DFT results

We ran r2SCAN on a (001)-oriented surface of SnTe₃ (P2₁, #4) and found that its IP is 4.65 eV.